Within PBEsol ΔSCF on r2SCAN+rVV10 geometries, a surface Ru atom (bonded to H, 6 Al and 4 Ru; level with the adsorbate-free surface's top heavy atom; one of 2 alike) beside reacted AsH3 (split into AsH (on Al and Ru) and 2 × H (on Ru)) on clean RuAl(110) surface (coverage 1.00 per nm²) (remark: its lab check passed, but had no case like this; other products may be lower) is found to have a binding energy offset of the ruthenium 3d5/2 photoemission peak from the substrate's own peak of -0.03 eV. Within HSE06 on r2SCAN+rVV10 geometries, Al-substituted rutile TiO2 with interstitial hydrogen (8-f.u. supercell, 1 Al_Ti, 1 H_i) (lowest arrangement found, (110) film clamped to the lattice of IrO2, space group P1) (remark: not checked against measurements) is found to have a calculated band-gap energy of 3.81 eV. One Kr atom in Si4O5N2 in non-crystalline form (at one cell's bottleneck, in a ring of 6 Si, 3 N and 3 O atoms, centred 1.98 Å from the nearest atom of the undisturbed glass, closest contact Kr to O 2.69 Å) was studied in r2SCAN on r2SCAN+rVV10 geometries (remark: not checked against measurements; a learned potential made the glass), where its energy barrier for permeation from the gas phase to the highest saddle point on the most favourable path through the glass equals 2.86 eV and its migration barrier from the lowest-energy site to the highest saddle point on the most favorable path through the glass equals 2.85 eV. the gas-phase dissociation GaH3(NHMe2) → GaH2(NHMe2) + H was studied in CCSD(T)//ωB97X-D3(BJ) (remark: not checked against measurements), where its BDE at 0 K equals 3.58 eV. Within optB88-vdW//rev-vdW-DF2, the bond scission of adsorbed CH2NHC that gives CHNHC* and H* on iridium (111) (remark: not checked against measurements) is found to have an energy of reaction with all species adsorbed separately of 0.15 eV. Within harmonic transition-state theory on RPBE//rev-vdW-DF2, B atom transfer from adsorbed BBB to the Si-terminated CoSi2(111) surface, leaving B2* (remark: a pose that displaces a surface atom is lower; the saddle has no imaginary mode on a rigid slab; the surface itself rearranges; a lower path, on which other bonds change too, may exist) is found to have a base-10 logarithm of the forward reaction rate constant in s⁻¹ at 200 °C of 3.4, a base-10 logarithm of the forward reaction rate constant in s⁻¹ at 300 °C of 5.0 and a base-10 logarithm of the forward reaction rate constant in s⁻¹ at 400 °C of 6.1. Within GGA-PBEsol, wurtzite GaN alloyed with Ca and Zr at 8.33% and 8.33% of the cation sites, respectively ((0001) film at +2% biaxial strain, one quasi-random Ga40Ca4Zr4N48 cell) (remark: not checked against measurements) is found to have a unit-cell dimension a of 3.335 Å and a c of 5.154 Å. The reaction C6H9* + H2O → hexyne + OH* at a full inhibitor layer of 3-hexyne (bound by hexyne → C6H9* + ½ H2; 3.2 per nm²) on Ru(0001) (clean surface) (1.57 nm² cell) was studied in r2SCAN+rVV10, where its d_TS(H–C) of the bond formed in the reaction equals 1.51 Å, its O–H separation at the saddle point for the bond that breaks equals 1.18 Å, its smallest of the 7 scissile carbon–ruthenium bond distances at the transition state equals 2.08 Å, its longest of the 7 scissile C–Ru bond lengths in the TS geometry equals 2.33 Å, its lower limit of the transition-state imaginary frequency equals 1160 1/cm and its zero-point energy correction to the transition-state energy relative to the separated reactants equals -0.04 eV. Within r²SCAN, a 180° domain wall of (100) orientation in HfO2 in its polar orthorhombic Pca2_1 structure (with the tetragonal pattern kept and the polar layers in register, strained across the polar axis by +3% along a and 0% along b) (remark: not checked against measurements) is found to have a domain-wall energy of 228.2 mJ/m², a rigid-wall hopping barrier for one step, O staying in its cation tetrahedron of 119.5 mJ/m² and a ΔP across the domain wall with O confined to its cation tetrahedron of 87.3 μC cm⁻². Within PBEsol on r2SCAN geometries, an intrinsic (111) stacking fault in compositionally disordered zinc-blende In0.5Ga0.5P (without segregation) (remark: the same calculation in r2SCAN missed its lab check) is found to have a fault energy per unit area of 22.5 mJ/m². gaseous GaMe2Et (name: ethyldimethylgallium) was studied in r2SCAN-D4//ωB97X-D3(BJ) (remark: not checked against measurements), where its adiabatic ionisation potential (AIP) equals 7.84 eV. Interstitial Al in wurtzite CdS (P63mc) was studied in r2SCAN+rVV10 with HSE06 band edges (remark: a further charge may be stable; a lower state may be missing; the guest may have taken a host atom's site), where its maximum stable charge state, q_max equals 3 e. the (100) 180° DW in the tetragonal phase of PbTiO3 (at +2% biaxial strain across the polar axis) was studied in GGA-PBEsol (remark: not checked against measurements), where its polarization jump across the domain wall equals 168.2 μC cm⁻². Within PBEsol on r2SCAN geometries, interstitially incorporated hydrogen at the prismatic fault with (11-20) habit plane in hexagonal GaN (P63mc) (with a shift of 1/2[1-101], charge +1) (remark: not checked against measurements) is found to have a segregation energy at the lowest-energy site in the fault (negative = bound) of -1.053 eV. An O atom (bonded to 3 Al at 1.80 to 2.02 Å and 1 Ti at 2.10 Å; 2.0 Å into the amorphous Al2O3 from the electrode's outer plane) in a stack of TiN(001)/a-Al2O3/TiN(001) stack was studied in PBEsol ΔSCF on r2SCAN geometries (remark: atoms' shifts narrowly missed their lab check; one small model of the interface; the stack has a lower, rebuilt form; the oxide's binding energies are probably too high), where its O 1s core-level binding energy referenced to E_F and calibrated against one experimental peak equals 531.81 eV. the gas-phase reaction Ni(PF3)4 → Ni(PF3)3 + PF3 was studied in a collision-limit estimate on PBE0-D3(BJ) with Lindemann falloff (remark: not checked against measurements), where its log10 of the upper limit to the rate constant in s⁻¹ at 300 °C in 100 Pa of N2 equals 6.2.